## cubic InP in F4̄3m, No. 216, interstitial Pt (Ptᵢ), zero net charge
PBEsol results
remark: from a small supercell, whose images affect the defect strongly; rough, as an atom is too loosely held to be harmonic
longitudinal force constant ΦL(Pt–P) for the 2 P atoms nearest to Pt: 3.8 eV/Å²
k_stretch(Pt–P) for the 3rd nearest P: 1.6 eV/Å²
radial force constant of the shortest Pt–In pair: 5.4 eV/Å²
Pt–In stretching force constant for the 2nd to 3rd nearest In atoms: 3.7 eV/Å²